Calculated properties

Crystal  Case  Functional  Remark  Lower limit of the ALD temperature window (scanned from 50 to 400 °C) [°C]
three-step thermal ALD of Ni on the Ni(111) surface with sequential Ni(CH$_{2}$CHCH$_{2}$)$_{2}$, O$_{2}$ and NH$_{3}$ exposures  doses: 10 Pa for 2 s then 100 Pa for 10 s then 100 Pa for 10 s, with 5 s purges  a mean-field microkinetic model on r2SCAN+rVV10//rev-vdW-DF2 (worse than guessing on published processes)  this model missed its lab check; the model has no sink for the precursor's carbon, so any that stays limits growth; saturation is unsure, as dense layers rebuild the surface  225